| Compound | Symmetry | Theory | Remark | Result |
|---|---|---|---|---|
| EuHfRh$_2$ | P4/mmm, #123 | r²SCAN | - | site moments (Eu) 6.80 μB; site moments (Rh) -0.11 μB |
| Mn$_3$Nb$_2$Sc | P4/mmm, #123 | r²SCAN | - | reflectance (450 nm) 42 %; reflectance (550 nm) 49 %; reflectance (633 nm) 52 %; reflectance (650 nm) 52 % |
| CsO$_8$OsP$_2$ | P-3, #147 | r²SCAN | - | electron density of states mass 7.8 m_e; effective density of conduction states at 300 K 5.4e+20 per cm³; distance to the next conduction band of its spin 0.13 eV; hole mass 5.1 m_e; hole density of states mass 6.1 m_e; effective density of valence states at 300 K 3.8e+20 per cm³ |
| AuLaSb | P3m1, #156 | r²SCAN+rVV10 | - | field gradient Vzz (La) 4.59 ×10²¹ V/m²; field gradient's asymmetry (La) 0.00; quadrupole coupling size (La) 22.8 MHz; highest NQR line (La) 4.89 MHz; field gradient Vzz (Sb) -11.1 ×10²¹ V/m²; field gradient's asymmetry (Sb) 0.00 |
| Fr2LiYbI6 | Fm-3m | HSE06 | - | computed band gap 1.23 eV |
| KLiCeBr6 | P-31c | HSE06 | - | computed least direct gap 2.67 eV; computed band gap with spin-orbit coupling 2.43 eV; computed least direct gap with spin-orbit coupling 2.43 eV |
| Sr2GaSiP | P21/m | r²SCAN+rVV10 | - | mean Bader charge (Sr) 1.41 e; mean Bader charge (Ga) 0.00 e; mean Bader charge (Si) -1.21 e; mean Bader charge (P) -1.62 e |
| SrLaBi | I4/mmm | r²SCAN+rVV10 | - | mean interband ε2 from 800 to 2500 nm 9.6 |
| CeMnI₆ | P3̄1m | HSE06 | - | sizes of the largest moments within atomic spheres (Mn) 4.60 μB |
| Ge$_3$IrLa | I4mm, #107 | r²SCAN | - | mean interband ε2 from 800 to 2500 nm 24 |
| F$_6$PdSr$_2$ | Cmce, #64 | r²SCAN | - | hole mass (along c) 28 m_e; hole mass (along b) 29 m_e |
| Ti3Zn4Al2 | C2/m | r²SCAN | - | elastic constant (C44) 93.0 GPa; elastic constant (C55) 80.3 GPa; elastic constant (C66) 89.2 GPa; elastic constant (C15) -6.7 GPa; elastic constant (C25) -2.3 GPa; elastic constant (C35) -13.5 GPa |
| RbFeF3 | Cmmm | r²SCAN+U | - | formation energy -2.78 eV per atom |
| CaCoO$_3$ | P-1, #2 | r²SCAN+U | - | net magnetic moment 0.00 μB per atom |
| BiFe$_2$O$_8$Os | Cmmm, #65 | r²SCAN+U | - | mean Bader basin volume (Bi) 13.8 Å³; mean Bader basin volume (Fe) 7.8 Å³; mean Bader basin volume (Os) 10.2 Å³; mean Bader basin volume (O) 12.3 Å³ |
| AgAl$_5$Zn$_4$ | C2/m, #12 | r²SCAN | - | absorption of a small sphere in water (400 to 700 nm) 6.5 μm²/μm³; absorption of a small sphere in water (700 to 1350 nm) 0.82 μm²/μm³ |
| Au$_7$Zn$_2$ | P-3m1, #164 | r²SCAN | - | mean Bader basin volume (Au) 18.4 Å³; mean Bader basin volume (Zn) 11.2 Å³ |
| kalsilite-type FeKO$_4$Si | - | r²SCAN+U shifted to the HSE06 gap | - | onset of direct absorption at 1 per μm 4.63 eV; computed onset above band gap 0.01 eV; onset of direct absorption at 10 per μm 4.75 eV; direct absorption at 589 nm 0.00 per μm; efficiency of an ideal solar cell 0.5 μm thick by direct absorption 0.0 % |
| Bi$_2$Rb$_2$SSc$_2$ | I4/mmm, #139 | r²SCAN+rVV10 | metallic, and in good metals electrons carry most of the heat | bulk over shear modulus 1.72; longitudinal sound speed 3.25 km/s; transverse sound speed 1.86 km/s; mean sound speed 2.07 km/s; Debye temperature 193 K; minimum lattice thermal conductivity 0.38 W/(m K) |
| Th3SnN3 | C2/m | r²SCAN | - | mean Bader basin volume (Th) 21.7 Å³; mean Bader basin volume (Sn) 39.9 Å³; mean Bader basin volume (N) 16.3 Å³ |
| La$_2$RhY | Pnma, #62 | r²SCAN | - | field gradient Vzz (Rh) 9.28 ×10²¹ V/m²; field gradient's asymmetry (Rh) 0.44 |
| LaMg$_3$Pt | P2$_1$/m, #11 | r²SCAN | - | nearest neighbours (Mg–Pt) 2.74 Å; nearest neighbours (La–Pt) 2.91 Å |
| Ga$_2$MgTi$_2$ | P4/mbm, #127 | r²SCAN | - | elastic constant (C11) 189 GPa; elastic constant (C12) 46.0 GPa; elastic constant (C13) 81.2 GPa; elastic constant (C33) 149 GPa; elastic constant (C44) 108 GPa; elastic constant (C66) 93.3 GPa |
| AcCl$_6$Cs$_2$Li | Fm-3m, #225 | r²SCAN+rVV10 | - | highest NQR line (Cl) 1.70 MHz |
| AuSiSrZn$_2$ | Imm2, #44 | r²SCAN | - | resistivity times mean free path along worst axis 16.7 ×10⁻¹⁶ Ω m² |
| MgSiSr | Pnma, #62 | r²SCAN | - | field gradient Vzz (Sr) 3.59 ×10²¹ V/m²; field gradient's asymmetry (Sr) 0.18; quadrupole coupling size (Sr) 26.5 MHz; highest NQR line (Sr) 4.40 MHz; field gradient Vzz (Mg) 0.71 ×10²¹ V/m²; field gradient's asymmetry (Mg) 0.07 |
| As$_4$Pd$_3$ScSr$_2$ | P-4m2, #115 | r²SCAN | - | quadrupole coupling size (Sc) 7.65 MHz; highest NQR line (Sc) 1.64 MHz |
| F$_6$MgMoRb | Imma, #74 | HSE06 | - | sizes of the largest moments within atomic spheres (Mo) 1.74 μB |
| RuSm$_3$ | Pnma, #62 | r²SCAN | - | volume 28.1 Å³ per atom |
| KY(SO4)2 | P-3 | r²SCAN | - | computed least direct gap 6.43 eV |
| Ce$_3$Pt$_4$ | R-3, #148 | r²SCAN | - | states at the Fermi level 1.30 per eV per atom |
| Cr3GeC2 | P63/mmc | r²SCAN+SOC | - | magnetic anisotropy constant -0.64 MJ/m³; magnetic anisotropy energy -0.087 meV per magnetic atom; spin magnetisation 0.38 T |